C54 titanium disilicide | optB88-vdW | change in relaxed volume from rev-vdW-DF2's 1.5 %
D022 tantalum trialuminide (I4/mmm, #139) | r2SCAN+rVV10 | change in relaxed volume from rev-vdW-DF2's -1.6 %
B2 nickel monoaluminide | RPBE | change in relaxed volume from rev-vdW-DF2's 3.8 %
B31 rhodium silicide | optB88-vdW | change in relaxed volume from rev-vdW-DF2's 1.7 %